Simulation summary

| Formula | Symmetry | Functional | Bulk modulus B0 [GPa] |
|---|---|---|---|
| K₂CuVTe₄ | Fddd, orthorhombic | r2SCAN meta-GGA | 18 |
| In31TcTe16Se32 | Cm | r²SCAN+rVV10 | 18 |
| nickel trialuminide | Pnma, orthorhombic | r2SCAN meta-GGA | 126 |
| Zr₃Ta₃N | Fd3̄m, cubic | DFT-LDA | 174 |
| K₅P₃O₁₀ | C2/c, monoclinic | r²SCAN+rVV10 | 34 |
| SnGeTe₃ | P3̄1m, trigonal | r2SCAN meta-GGA | 19 |
| Ti₄CO | I4₁md, tetragonal | r2SCAN meta-GGA | 196 |
| Zn7Ni8PdO16 | R-3m | r²SCAN+U | 201 |
| Lu₂ReC₂ | Pnma, orthorhombic | r2SCAN meta-GGA | 141 |
| half-Heusler LiGaSn | F4̄3m, cubic | r²SCAN+rVV10 | 50 |
| Ni₂ScSbO₆ | R3, rhombohedral | r2SCAN meta-GGA | 192 |
| Cu₇Cr₈VO₃₂ | P1̄, triclinic | r²SCAN+U | 85 |